Simulation summary

beta-Co, -1.5% uniaxial deformation along [110] by DFT-r2SCAN => net spin moment 1.82 μ_B/atom; vs experiment: unstrained Co (fcc, Fm-3m): saturation moment per atom = 1.7 μB (bulk phase value)
HfZrO4 (space group Cmmm), at 4 GPa by DFT-PBEsol => maximum first-shell bond length around oxygen 2.085 Å, volume change -1.764 %
rhombohedral CaCo2HfO6 (space group R32) by DFT-PBEsol => unit cell dimension a 5.268 Å, c-axis length 11.92 Å, calculated density 7.522 g/cm3, average nearest-neighbour interatomic distance 1.932 Å
tetragonal Ni (space group I4/mmm) by PET-OMat-S (machine-learned potential) => bulk modulus 207 GPa; vs experiment: Ni (Fm-3m): bulk modulus = 176 GPa (polycrystal, annealed, commercial purity)
hexagonal TaNb2C3 (space group P-6m2), under biaxial strain of +2.4% in the (0001) plane, other dimensions fixed by PET-MAD-S 1.6 (machine-learned potential) => E_strain 26.54 meV/atom, direction-averaged in-plane stress σ_ip (positive for tension) 12.45 GPa
SnGeO2 (space group I4mm) by rev-vdW-DF2 => E_f -1.33 eV/atom
trigonal HgZn2SeTe2 (space group P3m1) by PBEsol+D3(BJ) => E_f -0.18 eV/atom
rhombohedral Na2TaNbO6 (space group R-3) by r²SCAN+rVV10 => E_f -2.85 eV/atom